Calculated properties

Q: What does r2SCAN + T-matrix and Boltzmann transport give for Ca_Si in 4H-CSi (4H, Si(k) site, charge state +1, 3 unpaired electrons, free-carrier scattering neglected, defect concentration 1 × 10²⁰ cm⁻³, directionally averaged) (remark: this method missed its lab check on dopants that give free carriers; leaves out scattering by the defect's spin or reorientation)?
A: The phonon thermal conductivity at 300 K with the defect's mass mismatch but unchanged force constants is 371 W m⁻¹ K⁻¹.